First-principles data

RaAl$_{12}$O$_{19}$ [P6$_3$mc] was studied in r2SCAN, where its atomic volume equals 9.5 Å³ per atom.